{"formula": "Ta2MnCo9", "sg": "P4/mmm, #123", "xc": "r²SCAN", "reflectivity for light of wavelength 450 nm [%]": 61, "reflectivity for light of wavelength 550 nm [%]": 58, "reflectivity for light of wavelength 633 nm [%]": 59, "reflectivity for light of wavelength 650 nm [%]": 59}
{"formula": "Pd2Cu3Zn", "sg": "C2/m", "xc": "r²SCAN", "reflectivity for light of wavelength 450 nm [%]": 53, "reflectivity for light of wavelength 550 nm [%]": 61, "reflectivity for light of wavelength 633 nm [%]": 66, "reflectivity for light of wavelength 650 nm [%]": 66}
{"formula": "Co2PdTe6", "sg": "P-31m, #162", "xc": "r²SCAN+rVV10", "reflectivity for light of wavelength 450 nm [%]": 56, "reflectivity for light of wavelength 550 nm [%]": 59, "reflectivity for light of wavelength 633 nm [%]": 56, "reflectivity for light of wavelength 650 nm [%]": 57}
{"formula": "Sc6In2CO", "sg": "Fm-3m, #225", "xc": "r²SCAN", "reflectivity for light of wavelength 450 nm [%]": 50, "reflectivity for light of wavelength 550 nm [%]": 46, "reflectivity for light of wavelength 633 nm [%]": 52, "reflectivity for light of wavelength 650 nm [%]": 52}
{"formula": "Sc6RuRh5", "sg": "Cmmm, #65", "xc": "r²SCAN", "reflectivity for light of wavelength 450 nm [%]": 32, "reflectivity for light of wavelength 550 nm [%]": 44, "reflectivity for light of wavelength 633 nm [%]": 59, "reflectivity for light of wavelength 650 nm [%]": 61}
{"formula": "YMgCo4", "sg": "F-43m, #216", "xc": "r²SCAN", "reflectivity for light of wavelength 450 nm [%]": 55, "reflectivity for light of wavelength 550 nm [%]": 61, "reflectivity for light of wavelength 633 nm [%]": 67, "reflectivity for light of wavelength 650 nm [%]": 68}
{"formula": "LuGa2", "sg": "Imma, #74", "xc": "r²SCAN", "reflectivity for light of wavelength 450 nm [%]": 57, "reflectivity for light of wavelength 550 nm [%]": 53, "reflectivity for light of wavelength 633 nm [%]": 49, "reflectivity for light of wavelength 650 nm [%]": 50}
{"formula": "Cu6ZnO8", "sg": "Fm-3m, #225", "xc": "r²SCAN", "reflectivity for light of wavelength 450 nm [%]": 32, "reflectivity for light of wavelength 550 nm [%]": 28, "reflectivity for light of wavelength 633 nm [%]": 26, "reflectivity for light of wavelength 650 nm [%]": 27}
{"formula": "Y6PtAs2S3", "sg": "C2/m, #12", "xc": "r²SCAN", "reflectivity for light of wavelength 450 nm [%]": 25, "reflectivity for light of wavelength 550 nm [%]": 23, "reflectivity for light of wavelength 633 nm [%]": 27, "reflectivity for light of wavelength 650 nm [%]": 30}
{"formula": "Pd3Se", "sg": "Cmcm", "xc": "r²SCAN", "reflectivity for light of wavelength 450 nm [%]": 45, "reflectivity for light of wavelength 550 nm [%]": 44, "reflectivity for light of wavelength 633 nm [%]": 56, "reflectivity for light of wavelength 650 nm [%]": 57}
{"formula": "Tb2Al3Ge4", "sg": "Cmce, #64", "xc": "r²SCAN", "reflectivity for light of wavelength 450 nm [%]": 61, "reflectivity for light of wavelength 550 nm [%]": 63, "reflectivity for light of wavelength 633 nm [%]": 63, "reflectivity for light of wavelength 650 nm [%]": 63}
{"formula": "BaCa2Zn3", "sg": "P4/mmm, #123", "xc": "r²SCAN", "reflectivity for light of wavelength 450 nm [%]": 56, "reflectivity for light of wavelength 550 nm [%]": 56, "reflectivity for light of wavelength 633 nm [%]": 66, "reflectivity for light of wavelength 650 nm [%]": 65}